Within r2SCAN+U, La2ZnNiO6 (lanthanum zinc nickel oxide) (space group R-3, no. 148) is found to have a La c-axis RMS displacement at 298 K of 0.072 Å, a u_rms of La perpendicular to c at 298 K of 0.074 Å, a Zn c-axis RMS displacement at 298 K of 0.067 Å, a u_rms of Zn perpendicular to c at 298 K of 0.067 Å, a Ni c-axis RMS displacement at 298 K of 0.054 Å and a u_rms of Ni perpendicular to c at 298 K of 0.054 Å.

Within r2SCAN+U, CrP3O9 (space group P2_1/c, no. 14) is found to have an average phonon frequency of the Cr atoms of 326 1/cm, an average phonon frequency of the P atoms of 646 1/cm and an average phonon frequency of the O atoms of 546 1/cm.